Calculated properties

MoTe2, sheet, +2.4% uniaxial strain along a shortest lattice vector | Stillinger-Weber (force field) | E_strain: 5.174 meV atom⁻¹ | uniaxial stress (tension positive): 1.855 N/m
Zn2HfSnN4 (space group Pc, No. 7), under uniaxial strain of +1.5% in the [010] direction | DFT-PBEsol (remark: doubtful: it includes the strain energy of another functional's geometry) | E_strain: 3.867 meV atom⁻¹
Au2Cu (space group P-3m1), -0.75% biaxial strain in the (0001) plane | EAM (force field) | E_strain: 1.352 meV atom⁻¹ | mean in-plane stress σ∥ (positive = tensile): -1.981 GPa
trimolybdenum phosphide (space group I-42m, No. 121), under uniaxial strain of -2.25% in the [001] direction | DFT-PBE (remark: doubtful: it includes the strain energy of another functional's geometry) | E_strain: 15.05 meV atom⁻¹
Cd2AsCl (space group P3m1, No. 156), under uniaxial strain of +1% in the [0001] direction | MACE-MPA-0 (machine-learned potential) (remark: doubtful: it relaxed to a cell whose proportions differ from the given one's by over 8%) | E_strain: 0.180 meV atom⁻¹ | uniaxial normal stress (compression negative): 0.187 GPa
cubic spinel CuRh2O4, under uniaxial strain of -0.75% in the [110] direction | PET-OMat-S (machine-learned potential) | E_strain: 0.197 meV atom⁻¹ | uniaxial normal stress (compression negative): -0.786 GPa
ζ′-Au5Sn, (10-10) in-plane biaxial strain of +1.6%, no out-of-plane cell relaxation | DFT (LDA) (remark: doubtful) | E_strain: 10.36 meV atom⁻¹
Rh3Te8 (space group R-3, No. 148), under uniaxial strain of -2.25% in the [1-100] direction | PET-OMat-S (machine-learned potential) | E_strain: 3.033 meV atom⁻¹ | uniaxial normal stress (compression negative): -1.840 GPa
Ge3Si3N8 (space group C2), -1% biaxial strain in the (010) plane | DFT-PBE | E_strain: 2.128 meV atom⁻¹ | mean in-plane stress σ∥ (positive = tensile): -3.064 GPa
GeSiO4 (space group Cmmm), +1% biaxial strain in the (100) plane | rigid-ion Morse (force field) | E_strain: 3.036 meV atom⁻¹ | mean in-plane stress σ∥ (positive = tensile): 5.414 GPa
BST 50/50 (space group P4mm, No. 99), ε_biax = -1.5% in the (001) plane | CHGNet 0.3.0 (machine-learned potential) | E_strain: 4.400 meV atom⁻¹ | mean in-plane stress σ∥ (positive = tensile): -3.482 GPa
hexagonal zinc monoselenide, under uniaxial strain of -0.8% in the [0001] direction | DFT (LDA) | E_strain: 0.464 meV atom⁻¹ | uniaxial normal stress (compression negative): -0.851 GPa
strontium hydride fluoride (space group F-43m, No. 216), (001) in-plane biaxial strain of +1.5%, no out-of-plane cell relaxation | DFT-PBE | E_strain: 2.723 meV atom⁻¹ | mean in-plane stress σ∥ (positive = tensile): 1.665 GPa
AsRuO3 (space group R3m, No. 160), ε_biax = +0.8% in the (0001) plane | PET-MAD-S 1.6 (machine-learned potential) | E_strain: 0.945 meV atom⁻¹ | mean in-plane stress σ∥ (positive = tensile): 1.437 GPa
HfTi2ZrO8 (space group Pmm2), +5.4% shear strain between [010] and [001] | SevenNet-0 (machine-learned potential) | E_strain: 3.682 meV atom⁻¹ | shearing stress (τ): 1.753 GPa
ZrHf2TiS8 (space group C222, No. 21), under uniaxial strain of +1% in the [001] direction | DFT-PBE | E_strain: 0.580 meV atom⁻¹ | uniaxial normal stress (compression negative): 0.804 GPa
SnGeSeTe, nanosheet, uniaxial strain of +0.8% parallel to the shortest primitive vector | rev-vdW-DF2 | E_strain: 0.198 meV atom⁻¹ | uniaxial stress (tension positive): 0.360 N/m
Al2PAs (space group P3m1), -2% uniaxial strain along [0001] | DFT-PBE | E_strain: 3.950 meV atom⁻¹ | uniaxial normal stress (compression negative): -2.832 GPa
scheelite-type potassium tetraoxoruthenate(VII), (110) in-plane biaxial strain of +4.5%, no out-of-plane cell relaxation | SevenNet-0 (machine-learned potential) | E_strain: 6.863 meV atom⁻¹ | mean in-plane stress σ∥ (positive = tensile): 1.095 GPa
BaCaZr2O6 (space group Imm2, No. 44), under uniaxial strain of -2.25% in the [100] direction | PET-OMat-S (machine-learned potential) | E_strain: 4.784 meV atom⁻¹ | uniaxial normal stress (compression negative): -4.765 GPa
GaAl2As3 (space group P3m1, No. 156), under uniaxial strain of +1.6% in the [1-100] direction | PET-OMAD-S+D3(BJ) (machine-learned potential) | E_strain: 1.700 meV atom⁻¹ | uniaxial normal stress (compression negative): 1.562 GPa
CuTaS3 (space group Pnma), -1% biaxial strain in the (001) plane | SevenNet-0 (machine-learned potential) | E_strain: 0.887 meV atom⁻¹ | mean in-plane stress σ∥ (positive = tensile): -0.698 GPa
GeSSe, sheet, +3% biaxial strain in its plane | DFT-PBE | E_strain: 17.54 meV atom⁻¹ | average in-plane stress σ2D (+ tensile, − compressive): 2.611 N/m
2H-ScCuO2, ε_biax = +2.4% in the (10-10) plane | PET-OMat-S+D3(BJ) (machine-learned potential) | E_strain: 14.39 meV atom⁻¹ | mean in-plane stress σ∥ (positive = tensile): 7.361 GPa